Simulation summary

Crystal & Case & Method & Remark & Result \\
\hline
the reaction Co(tmeda)Cl2* + Al* → Co(tmeda)Cl* + AlCl* on Co(0001) & tmeda: tetramethylethylenediamine & harmonic transition-state theory on rev-vdW-DF2 & this method missed its lab check on barriers; a bond is so stretched that an adsorbate may be little more than its pieces; only an estimate, as no saddle converged & log10 of the forward rate constant in s⁻¹ (200 °C, per site at unit coverages) 12.8; log10 of the forward rate constant in s⁻¹ (300 °C, per site at unit coverages) 12.9; log10 of the forward rate constant in s⁻¹ (400 °C, per site at unit coverages) 12.9 \\
elementary reaction Ti(CH3)Cl3* → Ti(CH2)Cl3* + H* on the Si-terminated (111) surface of C54-phase TiSi2 at a preadsorbed I coverage of 5.9 nm⁻² & cell cross-section 1.36 nm^2 & harmonic transition-state theory on rev-vdW-DF2 & this method missed its lab check on clean surfaces' barriers; an adsorbed state may be short-lived; the layer has a lower arrangement that the search missed; the surface itself rearranges; may be too fast, as any rise to the separated fragments isn't counted & log10 of the forward rate constant in s⁻¹ (200 °C) -5.7; log10 of the forward rate constant in s⁻¹ (300 °C) -2.7; log10 of the forward rate constant in s⁻¹ (400 °C) -0.5 \\
ALD surface step RhCl(CO)2* + O* → RhCl(CO)* + CO2* on Rh(111) with 9.9 nm⁻² of preadsorbed O & cell cross-section 1.01 nm^2 & harmonic transition-state theory on RPBE//rev-vdW-DF2 & the layer rearranges into a higher form than its reference, and a lower one may exist; the search may have missed a lower arrangement of the layer; the barrier may be too low, as DFT didn't follow the whole path; DFT didn't follow the whole path; may be too fast, as any rise to the separated fragments isn't counted & log10 of the forward rate constant in s⁻¹ (200 °C, per site at unit coverages) -1.8; log10 of the forward rate constant in s⁻¹ (300 °C, per site at unit coverages) 0.8; log10 of the forward rate constant in s⁻¹ (400 °C, per site at unit coverages) 2.6 \\
reaction Al(acac)Cl2* → Al(acac)Cl* + Cl* on Al-terminated Ni2Al3(10-11) & acac: acetylacetonate & harmonic transition-state theory on r2SCAN+rVV10//rev-vdW-DF2 & the same calculation in rev-vdW-DF2 missed its lab check on barriers & log10 of the forward rate constant in s⁻¹ (200 °C) 11.0; log10 of the forward rate constant in s⁻¹ (300 °C) 11.3; log10 of the forward rate constant in s⁻¹ (400 °C) 11.5; log10 of the backward rate constant in s⁻¹ (300 °C, per site at unit coverages) 9.6; log10 of the reaction probability per collision from the gas (300 °C) 0.0 \\
SiH3CH3* → SiH2CH3* + H* on Si-precovered Ni/Si-terminated NiSi(111) (2.6 Si/nm²) & cell cross-section 1.16 nm^2 & harmonic transition-state theory on optB88-vdW//rev-vdW-DF2 & the same calculation in rev-vdW-DF2 missed its lab check on clean surfaces' barriers & log10 of the forward rate constant in s⁻¹ (200 °C) 7.4; log10 of the forward rate constant in s⁻¹ (300 °C) 8.0; log10 of the forward rate constant in s⁻¹ (400 °C) 8.4; log10 of the backward rate constant in s⁻¹ (300 °C, per site at unit coverages) 2.9; log10 of the reaction probability per collision from the gas (300 °C) -3.5 \\
CCHCHCHC* → CCHCHCC* + H* on Al-precovered Al/Ir-terminated IrAl(110) (15.6 Al/nm²) & cell cross-section 1.02 nm^2 & harmonic transition-state theory on optB88-vdW//rev-vdW-DF2 & the same calculation in rev-vdW-DF2 missed its lab check on clean surfaces' barriers; the surface itself rearranges & log10 of the forward rate constant in s⁻¹ (200 °C) -5.7; log10 of the forward rate constant in s⁻¹ (300 °C) -2.4; log10 of the forward rate constant in s⁻¹ (400 °C) 0.0; log10 of the backward rate constant in s⁻¹ (300 °C, per site at unit coverages) 2.7 \\
reaction Co(Me-amd)2* → Co(Me-amd)* + Me-amd* on Co/Si-terminated CoSi(100) precovered with 14.1 Si per nm² & 1.56 nm² cell, Me-amd: N,N'-dimethylacetamidinate & harmonic transition-state theory on r2SCAN+rVV10//rev-vdW-DF2 & the same calculation in rev-vdW-DF2 missed its lab check on clean surfaces' barriers; the surface itself rearranges; the barrier may be far too high, as the path may not begin at the reactant's lowest pose; the energy of spin polarization is rev-vdW-DF2's; the saddle is mainly another motion than the bond's breaking; the slab's lower magnetic state isn't used; may be too fast, as any rise to the separated fragments isn't counted; may be bound too weakly, as this method favours another spin; DFT didn't follow the whole path & log10 of the forward rate constant in s⁻¹ (200 °C) -1.2; log10 of the forward rate constant in s⁻¹ (300 °C) 0.9; log10 of the forward rate constant in s⁻¹ (400 °C) 2.4 \\
reaction MoH2Cp2* → MoHCp2* + H* on Mo/N-terminated β-Mo2N(001) & - & harmonic transition-state theory on rev-vdW-DF2 & this method missed its lab check on barriers; an adsorbate's ring lies on the surface, and has nearly left its metal; it probably has a faster way to split & log10 of the forward rate constant in s⁻¹ (200 °C) 9.0; log10 of the forward rate constant in s⁻¹ (300 °C) 9.7; log10 of the forward rate constant in s⁻¹ (400 °C) 10.3; log10 of the backward rate constant in s⁻¹ (300 °C, per site at unit coverages) 10.5 \\
SiH2Cl2* dissociation to SiHCl2* + H* over Si-precovered, Si-terminated NbSi2(10-12) (13.7 adatoms/nm²) & cell cross-section 1.53 nm^2 & harmonic transition-state theory on optB88-vdW//rev-vdW-DF2 & the same calculation in rev-vdW-DF2 missed its lab check on clean surfaces' barriers; the layer has a lower arrangement that the search missed; the surface itself rearranges & log10 of the forward rate constant in s⁻¹ (200 °C) 5.4; log10 of the forward rate constant in s⁻¹ (300 °C) 6.5; log10 of the forward rate constant in s⁻¹ (400 °C) 7.3; log10 of the reaction probability per collision from the gas (300 °C) -4.7 \\
transfer of one hydrogen atom from CH3CH2OH* to the surface, leaving CH3CHOH*, on Mo(110) initially covered with 2.3 EtCp groups/nm² & cell cross-section 1.75 nm^2 & harmonic transition-state theory on optB88-vdW//rev-vdW-DF2 & the same calculation in rev-vdW-DF2 missed its lab check on clean surfaces' barriers & log10 of the forward rate constant in s⁻¹ (200 °C) 2.4; log10 of the forward rate constant in s⁻¹ (300 °C) 3.9; log10 of the forward rate constant in s⁻¹ (400 °C) 5.0; log10 of the backward rate constant in s⁻¹ (300 °C, per site at unit coverages) -0.4; log10 of the reaction probability per collision from the gas (300 °C, if the layer doesn't block it) -7.3 \\
reaction H2O2* → 2 OH* on Ir(111) precovered with 1.9 (MeCp) per nm² & cell cross-section 1.61 nm^2 & harmonic transition-state theory on optB88-vdW//rev-vdW-DF2 & the same calculation in rev-vdW-DF2 missed its lab check on clean surfaces' barriers; no saddle was found on the path & log10 of the forward rate constant in s⁻¹ (200 °C) 13.0; log10 of the forward rate constant in s⁻¹ (300 °C) 13.1; log10 of the forward rate constant in s⁻¹ (400 °C) 13.1; log10 of the backward rate constant in s⁻¹ (300 °C, per site at unit coverages) -9.1 \\
decomposition of HF* to F* and H* on the (110) surface of Mo3Si, Si-terminated and precovered with 17.7 F per nm² & cell cross-section 1.35 nm^2 & harmonic transition-state theory on RPBE//rev-vdW-DF2 & the surface itself rearranges; the barrier may be too high, as the path starts above the reactants' lowest state; the layer rearranges into a higher form than its reference, and a lower one may exist & log10 of the forward rate constant in s⁻¹ (200 °C) -14.3; log10 of the forward rate constant in s⁻¹ (300 °C) -10.0; log10 of the forward rate constant in s⁻¹ (400 °C) -6.9 \\
the reaction Al(EtCp)Cl* → AlCl* + (EtCp)* on Al-terminated NiAl(100) & - & harmonic transition-state theory on optB88-vdW//rev-vdW-DF2 & the same calculation in rev-vdW-DF2 missed its lab check on barriers; an adsorbate's ring lies on the surface, and has nearly left its metal; the barrier may be far too high, as the path may not begin at the reactant's lowest pose; no saddle, as the path falls straight to the products & log10 of the forward rate constant in s⁻¹ (200 °C) 8.0; log10 of the forward rate constant in s⁻¹ (300 °C) 9.3; log10 of the forward rate constant in s⁻¹ (400 °C) 10.1 \\
the reaction SiH3N(CH3)2* → N(CH3)2* + SiH3* on Si-terminated TaSi2(10-12) precovered with 17.7 Ta per nm² & 1.53 nm² cell & harmonic transition-state theory on optB88-vdW//rev-vdW-DF2 & the same calculation in rev-vdW-DF2 missed its lab check on clean surfaces' barriers; an adsorbed state may be short-lived; it may split as it lands; the layer has a lower arrangement that the search missed; may be too fast, as any rise to the separated fragments isn't counted; further bonds break past the saddle & log10 of the forward rate constant in s⁻¹ (200 °C) 11.0; log10 of the forward rate constant in s⁻¹ (300 °C) 11.4; log10 of the forward rate constant in s⁻¹ (400 °C) 11.7 \\
decomposition of adsorbed Si2H6 to adsorbed SiH3SiH2 and adsorbed H on silicon-terminated HfSi(210) (indexed with b < c < a) & - & harmonic transition-state theory on RPBE//rev-vdW-DF2 & an adsorbate has partly split & log10 of the forward rate constant in s⁻¹ (200 °C) 8.8; log10 of the forward rate constant in s⁻¹ (300 °C) 9.6; log10 of the forward rate constant in s⁻¹ (400 °C) 10.2; log10 of the backward rate constant in s⁻¹ (300 °C, per site at unit coverages) 8.1 \\
hydrogen transfer from cyclo[C(CH3)(SiH3)CHCHCHCH]* to the Si-terminated ZrSi2(021) surface (axes c < a < b), giving cyclo[C(CH3)(SiH2)CHCHCHCH]* + H* & - & harmonic transition-state theory on optB88-vdW//rev-vdW-DF2 & the same calculation in rev-vdW-DF2 missed its lab check on barriers & log10 of the forward rate constant in s⁻¹ (200 °C) 11.3; log10 of the forward rate constant in s⁻¹ (300 °C) 11.7; log10 of the forward rate constant in s⁻¹ (400 °C) 11.9; log10 of the backward rate constant in s⁻¹ (300 °C, per site at unit coverages) 3.3; log10 of the reaction probability per collision from the gas (300 °C) 0.0 \\
reaction Zr(CH3)2(Cp)* → Zr(CH3)(Cp)* + CH3* on Al-terminated D023-ZrAl3(110) & - & harmonic transition-state theory on RPBE//rev-vdW-DF2 & - & log10 of the forward rate constant in s⁻¹ (200 °C) 10.5; log10 of the forward rate constant in s⁻¹ (300 °C) 10.9; log10 of the forward rate constant in s⁻¹ (400 °C) 11.2; log10 of the backward rate constant in s⁻¹ (300 °C, per site at unit coverages) 5.2 \\
elementary step N2O* → N2* + O* on Ru(0001) precovered with 1.9 cyclopentadienyl groups per nm² & cell cross-section 1.59 nm^2 & harmonic transition-state theory on rev-vdW-DF2 & this method missed its lab check on clean surfaces' barriers & log10 of the forward rate constant in s⁻¹ (200 °C) 11.9; log10 of the forward rate constant in s⁻¹ (300 °C) 12.2; log10 of the forward rate constant in s⁻¹ (400 °C) 12.3; log10 of the backward rate constant in s⁻¹ (300 °C, per site at unit coverages) -11.4; log10 of the reaction probability per collision from the gas (300 °C, if the layer doesn't block it) 0.0 \\
Co(CO)4_ad → Co(CO)3_ad + CO_ad on I-precovered CoSi2(111) (Si-term., 5.4 I_ad/nm²) & cell cross-section 1.12 nm^2 & harmonic transition-state theory on rev-vdW-DF2 & this method missed its lab check on clean surfaces' barriers; the barrier may be too high, as the path starts above the reactants' lowest state; may be too fast, as any rise to the separated fragments isn't counted & log10 of the forward rate constant in s⁻¹ (200 °C) 8.0; log10 of the forward rate constant in s⁻¹ (300 °C) 8.7; log10 of the forward rate constant in s⁻¹ (400 °C) 9.2; log10 of the reaction probability per collision from the gas (300 °C, if the layer doesn't block it) -0.5 \\
reaction Mo(PF3)6* → Mo(PF3)5* + PF3* on Si-terminated tetragonal MoSi2(112) precovered with 1.8 PF3 per nm² & cell cross-section 1.65 nm^2 & harmonic transition-state theory on optB88-vdW//rev-vdW-DF2 & the same calculation in rev-vdW-DF2 missed its lab check on clean surfaces' barriers; the layer rearranges into a lower form than its reference; counts from the reactant's rearranged layer; may be too fast, as any rise to the separated fragments isn't counted & log10 of the forward rate constant in s⁻¹ (200 °C) 1.3; log10 of the forward rate constant in s⁻¹ (300 °C) 3.3; log10 of the forward rate constant in s⁻¹ (400 °C) 4.8 \\
reaction Hf(CH3O)(MeCp)2(CH3)(NH3)* → Hf(CH3O)(MeCp)2(CH3)* + NH3* on Hf/N-terminated HfN(100) & - & harmonic transition-state theory on rev-vdW-DF2 & this method missed its lab check on barriers; the barrier may be far too high, as the path may not begin at the reactant's lowest pose; only an estimate, as no saddle converged & log10 of the forward rate constant in s⁻¹ (200 °C) 0.4; log10 of the forward rate constant in s⁻¹ (300 °C) 2.8; log10 of the forward rate constant in s⁻¹ (400 °C) 4.4; log10 of the backward rate constant in s⁻¹ (300 °C, per site at unit coverages) 0.7 \\
PtF* → Pt* + F* on Pt(111) & - & harmonic transition-state theory on RPBE//rev-vdW-DF2 & - & log10 of the forward rate constant in s⁻¹ (200 °C) -1.8; log10 of the forward rate constant in s⁻¹ (300 °C) 0.7; log10 of the forward rate constant in s⁻¹ (400 °C) 2.4; log10 of the backward rate constant in s⁻¹ (300 °C, per site at unit coverages) 10.3 \\
the reaction SiH2Cl2* → SiH2Cl* + Cl* on Si-terminated IrSi(011) (axes b < a < c) precovered with 2.5 CH2CHCH2 per nm² & 1.57 nm² cell & harmonic transition-state theory on rev-vdW-DF2 & this method missed its lab check on clean surfaces' barriers; DFT didn't follow the whole path & log10 of the forward rate constant in s⁻¹ (200 °C) 6.9; log10 of the forward rate constant in s⁻¹ (300 °C) 7.6; log10 of the forward rate constant in s⁻¹ (400 °C) 8.1; log10 of the backward rate constant in s⁻¹ (300 °C, per site at unit coverages) -4.8; log10 of the reaction probability per collision from the gas (300 °C, if the layer doesn't block it) -5.2 \\
decomposition of adsorbed SiBrCH3 to adsorbed CH3 and adsorbed SiBr on the W(110) surface & - & harmonic transition-state theory on optB88-vdW//rev-vdW-DF2 & the same calculation in rev-vdW-DF2 missed its lab check on barriers; the path may rise further; only an estimate, as no saddle converged & log10 of the forward rate constant in s⁻¹ (200 °C) 11.3; log10 of the forward rate constant in s⁻¹ (300 °C) 11.7; log10 of the forward rate constant in s⁻¹ (400 °C) 12.0; log10 of the backward rate constant in s⁻¹ (300 °C, per site at unit coverages) -14.5 \\